DFT results

Within SevenNet-l3i5 (machine-learned potential), trigonal GaAl₂B₃N₆ (space group P3m1) is found to have a ΔEf of -0.78 eV per atom.
TiCo6Ge3Si3 (space group P3m1) (-3% biaxial strain in the (0001) plane) was studied in CHGNet 0.3.0 (machine-learned potential), where its V/N equals 12.0 A^3/atom.